crystal, symmetry, system, functional, computed lowest direct bandgap [eV]
tetragonal MgCu2HfTe4, "I-42m, #121", "(001) biaxial strain, ε∥ = -3%, ε⊥ = 0", LC-ωPBE, 6.237